Compound & Space group & System & Functional & Remark & Result \\
\hline
Fe1 Hf5 Sb2 & #15 & substitutional zinc impurity at the iron site, 1/4 substitution & N12 & - & average DOS within approximately ±0.4 eV of the Fermi level 0.884 states/eV per atom \\
Ba1 Ge2 Sn2 & #139 & substitutional cesium impurity at the barium site, 1/5 substitution & optB88-vdW & - & average DOS within approximately ±0.4 eV of the Fermi level 0.385 states/eV per atom \\
Ba4 Pd1 Zn3 & #25 & substitutional indium impurity at the zinc site (site 3 of 3), 1/12 substitution & HISS & - & average DOS within approximately ±0.4 eV of the Fermi level 0.699 states/eV per atom \\
Al7 Nb6 & #166 & substitutional cobalt impurity at the aluminum site (6-fold site), 1/28 substitution & HSE03 & - & average DOS within approximately ±0.4 eV of the Fermi level 0.470 states/eV per atom \\
Bi1 Cu4 Mg1 & #216 & substitutional tin impurity at the bismuth site, 25% Sn-doped & r2SCAN & - & average DOS within approximately ±0.4 eV of the Fermi level 0.286 states/eV per atom \\
famatinite-type Cu3AsSe4 & - & substitutional vanadium impurity at the copper site (site 2 of 2), 16.7% V-doped & r²SCAN+SOC & doubtful: the average over energy may be far from the value at the Fermi level itself, and can even change the other way & average DOS within approximately ±0.4 eV of the Fermi level 0.324 states/eV per atom \\
ordered Ta0.5Nb0.5MoC2 & #8 & - & r2SCAN & - & average DOS within approximately ±0.4 eV of the Fermi level 0.514 states/eV per atom; formation energy referenced to the Fmm2 phases of Ta3NbC4 and NbMo3C4 -1.549 meV/atom \\
Au3 Pt1 Zr2 & #99 & substitutional molybdenum impurity at the zirconium site (next to 6 Au and 4 Pt), 1/8 substitution & r2SCAN & - & average DOS within approximately ±0.4 eV of the Fermi level 0.415 states/eV per atom; near-E_F spin polarization 18.44 %; highest spin moment of any atom 1.178 μ_B \\
Ag8 Ca3 Ga1 & #8 & neutral antisite gallium on the calcium sublattice (next to 12 Ag and 4 Ca), supercell of 36 atoms & HSE06 & - & average DOS within approximately ±0.4 eV of the Fermi level 0.349 states/eV per atom \\
C5 Hf2 Mo1 Zr2 & #160 & - & OFR2 & - & average DOS within approximately ±0.4 eV of the Fermi level 0.236 states/eV per atom \\
B2 NiAl & #221 & substitutional cadmium impurity at the nickel site, 1/16 substitution & LDA & - & average DOS within approximately ±0.4 eV of the Fermi level 0.406 states/eV per atom \\
Nb1 Si1 & #198 & substitutional tantalum impurity at the niobium site, 1/16 substitution & r2SCAN & - & average DOS within approximately ±0.4 eV of the Fermi level 0.444 states/eV per atom \\
Au1 Ca2 Sr1 & #123 & substitutional nickel impurity at the gold site, 1/8 substitution & HISS & - & average DOS within approximately ±0.4 eV of the Fermi level 0.728 states/eV per atom \\
Sn1 Te8 Zr3 & #186 & - & PBEsol & - & average DOS within approximately ±0.4 eV of the Fermi level 0.433 states/eV per atom \\
Ag4 Sc1 Y1 & #2 & - & PBEsol & - & average DOS within approximately ±0.4 eV of the Fermi level 0.423 states/eV per atom \\
Bi1 Ge1 Se2 Y4 & #10 & substitutional lead impurity at the bismuth site, 1/4 substitution & HISS & - & average DOS within approximately ±0.4 eV of the Fermi level 0.203 states/eV per atom \\